Computed values

When the complex formed by a titanium-on-aluminum substitution and a germanium-on-aluminum substitution in AlN (aluminum nitride) (charge -1, spin 1/2, about Cs symmetry, nucleus: Al with 4 N at 1.83 to 1.91 Å, 3.29 Å from the atom with the most spin, mean of 2 alike) is calculated with PBEsol on HSE06 geometries, the ²⁷Al CQ is -5.32 MHz and the N↑ − N↓ in the atom's Voronoi cell is 0.004 electrons.
We ran a mean-field microkinetic model on optB88-vdW//rev-vdW-DF2 (worse than guessing on published processes) on Mo growth on Mo(111) by thermal ALD, half-cycle A: MoF6, half-cycle B: B2H6 (doses: 10 Pa for 2 s then 100 Pa for 10 s, with 5 s purges) (remark: this model missed its lab check; saturation is unsure, as dense layers rebuild the surface; etching, with solid MoB favoured; that may be false, as this functional puts deposition too far uphill) and found that its net Mo loading per cycle at T = 100 °C is -0.66 atoms/nm².
We ran hybrid DFT (HSE06) on the complex formed by a selenium-on-arsenic substitution and an oxygen-on-arsenic substitution in GaAs (gallium arsenide) (charge +1, spin 1/2, about Cs symmetry, nucleus: O with 3 Ga at 2.01 to 2.02 Å, part of the defect, 2.98 Å from the atom with the most spin) (remark: this charge is never the stable one) and found that its ¹⁷O HFC principal value Aii (lowest in magnitude) is -92.2 MHz, its oxygen-17 hyperfine interaction tensor eigenvalue with the middle absolute value is -92.4 MHz, its largest-magnitude principal value of the ¹⁷O hyperfine tensor is -114 MHz and its core contribution to the ¹⁷O Fermi contact term is 4.27 MHz.
When the etch step *GaCl2 + *N + HF(g) + HF(g) → *GaCl2-F + *N-H + HF(g), where F is shared with Ga and Ga (HF splitting its H-F bond over GaCl2 and N, with a second HF as the proton's relay) on 3/4-ML Cl-covered GaN(0001) (ML = one Cl per top Ga) (1.05 nm^2 surface supercell) is calculated with r²SCAN+rVV10 (remark: not checked against measurements; the polar slab has an unscreened field), the coadsorption energy of the two molecules before reaction (negative = bound) is -1.21 eV.
When one impact of a neutral 50 eV Ar atom on bare MgO(100) (incident along the normal, on a line that passes 0.62 Å from O at the top and 1.48 Å from Mg at the top, slab at 0 K, depths below the host's highest atom, negative above it) is calculated with r²SCAN molecular dynamics (remark: one trajectory, not a mean), the projectile depth at 0.8 fs is -3.77 Å, the projectile depth at 5 fs is -3.12 Å, the projectile depth at 9.2 fs is -2.47 Å, the projectile depth at 13.4 fs is -1.82 Å, the projectile depth at 18 fs is -1.18 Å and the projectile depth at 20.1 fs is -0.93 Å.
When Ir(CH2CHCH2)3* → Ir(CH2CHCH2)2(CH2CCH2)* + H* on Ir(211) precovered with 7.7 O/nm² (cell cross-section 1.82 nm^2) is calculated with rev-vdW-DF2, the C–H distance in the transition state, breaking bond is 1.65 Å, the ν‡ (magnitude of the imaginary frequency, fixed slab) is 526 cm-1, the q_Bader(ads) at the TS is -0.02 e and the ZPVE correction to the forward barrier height is -0.27 eV.
When a strontium-on-gallium substitution in beta-gallium oxide (C2/m) (charge +1, spin 1, on the Ga site with 6 O at a mean 2.00 Å, about Cs symmetry, nucleus: Ga with 6 O at 1.93 to 2.08 Å, 4.11 Å from the atom with the most spin, mean of 2 alike) is calculated with DD-PBE0 on HSE06 geometries (remark: a lower, rearranged state exists), the e²qQ/h for ⁶⁹Ga is 18.9 MHz and the N↑ − N↓ in the atom's Voronoi cell is 0.001 electrons.
When the mean spectrum of 8 random O atoms in amorphous 2:3:1 indium-gallium-zinc oxide (undefected host, quenched structure no. 3, broadening width 1 eV, energies corrected to reproduce the experimental peak in ZnO) is calculated with r²SCAN with a full core hole (remark: not checked against measurements; a learned potential made the glass), the O K-edge absorption cross section at the 1st of 2 peaks is 0.84 Mb and the oxygen K-edge photoabsorption cross section at peak 2 of 2 is 0.86 Mb.